## melt-quenched amorphous InGaZnO4 (quench rate 3 K/ps), O atom (neighbours Ga at 1.83 Å (which has 4 O), Ga at 1.87 Å (5 O), In at 2.22 Å (5 O); 3.32 Å from the defect) at an O vacancy (charge 0; the missing O was bonded to 2 In and 1 Zn; nearest metals In at 1.8 Å, In at 1.9 Å, Zn at 2.0 Å, Ga at 3.0 Å and Zn at 3.4 Å)
DFT-r2SCAN results
remark: such values missed their lab check; a learned potential made the glass
¹⁷O QCC (C_Q): 4.93 MHz
quadrupolar asymmetry: 0.76

## amorphous mixed oxide of indium, gallium and zinc in the atomic proportions 1:2:1, O atom (bonded to 1 In, 1 Ga and 2 Zn; 2.28 Å from the defect) at an O vacancy holding two H (charge +2; as one H on metal and a hydroxyl; the missing O was bonded to 1 Ga and 3 Zn; nearest metals Zn at 1.8 Å, Zn at 1.9 Å, Zn at 2.1 Å, Ga at 2.4 Å and In at 3.4 Å)
LAK on r2SCAN geometries results
remark: such values missed their lab check; a learned potential made the glass
¹⁷O QCC (C_Q): -2.35 MHz

## amorphous mixed oxide of indium, gallium and zinc in the atomic proportions 3:1:1, O atom (bonded to 2 In and 2 Zn at 1.95 to 2.13 Å), defect-free, quenched sample 1
HSE06 on r2SCAN geometries results
remark: such values missed their lab check; a learned potential made the glass; the sign means little, as η is near 1
¹⁷O QCC (C_Q): 3.17 MHz

## amorphous mixed oxide of indium, gallium and zinc in the atomic proportions 3:1:2, O atom (bonded to 2 In and 1 Zn; 2.48 Å from the defect) at interstitial H (charge -1; as a hydroxyl; nearest metals Ga at 2.4 Å, In at 2.6 Å, Zn at 2.7 Å, In at 2.7 Å and In at 2.9 Å)
DFT-r2SCAN results
remark: such values missed their lab check; a learned potential made the glass; metals trap two of the electrons, and in HSE06 such forms are almost never as stable as charge +1; includes a lasting rearrangement of the glass
¹⁷O QCC (C_Q): 5.46 MHz
quadrupolar asymmetry: 0.18

## amorphous In-Ga-O with In:Ga = 1:1, O atom (bonded to 2 In and 1 Ga at 1.83 to 2.10 Å), defect-free, quenched sample 4
DFT-r2SCAN results
remark: such values missed their lab check; a learned potential made the glass
¹⁷O QCC (C_Q): 4.92 MHz
quadrupolar asymmetry: 0.59

## am-Ga2O3, O atom (bonded to 4 Ga; 2.21 Å from the defect) at an O vacancy holding two H (charge 0; as two H on metals; the missing O was bonded to 3 Ga; nearest metals Ga at 1.7 Å, Ga at 1.9 Å, Ga at 2.1 Å, Ga at 2.9 Å and Ga at 3.2 Å)
HSE06 on r2SCAN geometries results
remark: such values missed their lab check; a learned potential made the glass
¹⁷O QCC (C_Q): 3.95 MHz

## am-In2O3, O atom (bonded to 4 In; 3.82 Å from the defect) at an O vacancy (charge 0; the missing O was bonded to 4 In; nearest metals In at 2.0 Å, In at 2.0 Å, In at 2.4 Å, In at 2.7 Å and In at 4.0 Å)
DFT-r2SCAN results
remark: such values missed their lab check; a learned potential made the glass; it may ionize in a larger cell
¹⁷O QCC (C_Q): -2.36 MHz
quadrupolar asymmetry: 0.56

## amorphous mixed oxide of indium, gallium and zinc in the atomic proportions 1:3:6, O atom (bonded to 2 In and 1 Zn; 3.18 Å from the defect) at an O vacancy holding two H (charge +2; as one H on metal and a hydroxyl; the missing O was bonded to 1 Ga and 3 Zn; nearest metals Ga at 1.8 Å, Zn at 2.1 Å, Zn at 2.3 Å, Zn at 2.8 Å and Zn at 3.3 Å)
DFT-r2SCAN results
remark: such values missed their lab check; a learned potential made the glass; the structure isn't a minimum in HSE06
¹⁷O QCC (C_Q): 5.98 MHz
quadrupolar asymmetry: 0.27

## amorphous In-Ga-O with In:Ga = 1:5, O atom (bonded to 1 In and 2 Ga; 2.70 Å from the defect) at interstitial H (charge -1; as H on metal; nearest metals Ga at 1.7 Å, Ga at 1.8 Å, Ga at 2.3 Å, Ga at 2.8 Å and In at 3.3 Å)
DFT-r2SCAN results
remark: such values missed their lab check; a learned potential made the glass; usually not the lowest form at this charge
¹⁷O QCC (C_Q): 5.26 MHz
quadrupolar asymmetry: 0.42

## amorphous In-Ga-Zn oxide (In:Ga:Zn = 1:3:2), O atom (bonded to 1 In and 2 Ga; 3.90 Å from the defect) at interstitial H (charge -1; as a hydroxyl; nearest metals Ga at 2.4 Å, Zn at 2.5 Å, Zn at 2.5 Å, Zn at 2.7 Å and Ga at 2.7 Å)
DFT-r2SCAN results
remark: such values missed their lab check; a learned potential made the glass; metals trap two of the electrons, and in HSE06 such forms are almost never as stable as charge +1; includes a lasting rearrangement of the glass
¹⁷O QCC (C_Q): 5.82 MHz
quadrupolar asymmetry: 0.43

## amorphous mixed oxide of indium, gallium and zinc in the atomic proportions 4:2:3, O atom (bonded to 3 In and 1 Zn; 2.78 Å from the defect) at an O vacancy (charge 0; the missing O was bonded to 2 In and 1 Ga; nearest metals Ga at 1.6 Å, In at 1.8 Å, In at 1.9 Å, In at 3.1 Å and Ga at 3.3 Å)
DFT-r2SCAN results
remark: such values missed their lab check; a learned potential made the glass
¹⁷O QCC (C_Q): -2.35 MHz
quadrupolar asymmetry: 0.75

## amorphous mixed oxide of indium, gallium and zinc in the atomic proportions 2:2:1, O atom (bonded to 1 In, 2 Ga and 1 Zn at 1.90 to 2.19 Å), defect-free, quenched sample 2
HSE06 on r2SCAN geometries results
remark: such values missed their lab check; a learned potential made the glass
¹⁷O QCC (C_Q): -3.82 MHz

## amorphous mixed oxide of indium, gallium and zinc in the atomic proportions 5:1:3, O atom (bonded to 2 In and 1 Ga; 3.02 Å from the defect) at an O vacancy holding two H (charge 0; as two H on metals; the missing O was bonded to 3 In and 1 Ga; nearest metals Ga at 1.9 Å, In at 2.3 Å, In at 2.3 Å, In at 2.4 Å and In at 3.5 Å)
HSE06 on r2SCAN geometries results
remark: such values missed their lab check; a learned potential made the glass
¹⁷O QCC (C_Q): 6.24 MHz

## amorphous In-Ga oxide (In:Ga = 1:2), O atom (bonded to 1 In and 2 Ga; 3.44 Å from the defect) at interstitial H (charge -1; as a hydroxyl; nearest metals Ga at 2.4 Å, In at 2.5 Å, In at 2.8 Å, Ga at 2.9 Å and Ga at 3.0 Å)
LAK on r2SCAN geometries results
remark: such values missed their lab check; a learned potential made the glass; it may ionize in a larger cell; metals trap two of the electrons, and in HSE06 such forms are almost never as stable as charge +1
¹⁷O QCC (C_Q): 4.67 MHz

## amorphous In-Zn-O with In:Zn = 5:1, O atom (bonded to 3 In; 3.40 Å from the defect) at an O vacancy holding one H (charge -1; as H on metal; the missing O was bonded to 3 In; nearest metals In at 1.9 Å, In at 2.0 Å, In at 2.4 Å, In at 2.7 Å and Zn at 4.0 Å)
LAK on r2SCAN geometries results
remark: such values missed their lab check; a learned potential made the glass; the structure isn't a minimum in HSE06; it may ionize in a larger cell; metals trap two of the electrons, and in HSE06 such forms are almost never as stable as charge +1
¹⁷O QCC (C_Q): 5.67 MHz

## amorphous In-Zn oxide (In:Zn = 1:2), O atom (bonded to 1 In and 2 Zn; 3.73 Å from the defect) at interstitial H (charge -1; as a hydroxyl; nearest metals Zn at 2.4 Å, Zn at 2.5 Å, In at 2.6 Å, In at 2.6 Å and In at 2.8 Å)
LAK on r2SCAN geometries results
remark: such values missed their lab check; a learned potential made the glass; it may ionize in a larger cell; metals trap two of the electrons, and in HSE06 such forms are almost never as stable as charge +1; includes a lasting rearrangement of the glass
¹⁷O QCC (C_Q): 3.48 MHz